Simulation summary

Crystal; Symmetry; System; Method; Remark; Result
RuCu2Al6; P-3m1; copper-site nickel, 1 in every 8 substituted; PET-OMat-S (machine-learned potential); -; substitution energy -0.76 eV
InAlO3; C2/m; (100) surface, slab thickness = 6.3 Å; SevenNet-0+D3(BJ) (machine-learned potential); -; specific surface energy 0.62 J/m^2
YPb3; Pm-3m; -; DFT (LDA); doubtful; average DOS within approximately ±0.2 eV of the Fermi level 0.574 states/eV per atom
Ge3Si3N8; R3; neutral Si vacancy, 28-atom cell, from the pure elements; PET-OMat-S (machine-learned potential); -; energy of formation 9.67 eV